Calculated properties

compound, method, remark, decadic logarithm of the fraction of reactive collisions in the infinite-pressure limit at 100 °C, decadic logarithm of the fraction of reactive collisions in the infinite-pressure limit at 200 °C, decadic logarithm of the fraction of reactive collisions in the infinite-pressure limit at 300 °C, decadic logarithm of the fraction of reactive collisions in the infinite-pressure limit at 400 °C
metathesis reaction SiH2ClCH3 + Al(CH3)3 → SiH2(CH3)2 + Al(CH3)2Cl in the gas phase, transition-state theory with Eckart tunneling on ωB97M-V//ωB97X-D3(BJ), not checked against measurements, -16.8, -14.5, -13.0, -11.9